First-principles data

Compound; Space group; System; Theory; Result
barium strontium hafnium oxide (BaSrHf2O6); Cmmm, No. 65; -; MACE-MPA-0 (machine-learned potential); bulk modulus 154 GPa
magnesium zinc oxide (MgZnO2); I-42d, No. 122; biaxially strained by -1% in the (100) plane; PBEsol; static permittivity 7.3
indium gallium selenide (InGaSe2); -; nanosheet, +0.75% in-plane biaxial strain; PET-MAD-S 1.6+D3(BJ) (machine-learned potential); "energy relative to the unstrained cell 0.944 meV/atom; mean in-plane stress, positive in tension 0.607 N/m"
cadmium mercury selenide (CdHgSe2); P-4m2, No. 115; -; r2SCAN+rVV10; volume 28.9 Å³/atom